First-principles data

Nb₂Cu₃Ti (#194); r²SCAN; near-Fermi-level density of states (DOS, window half-width ≈ 0.4 eV): 0.790 states/eV per atom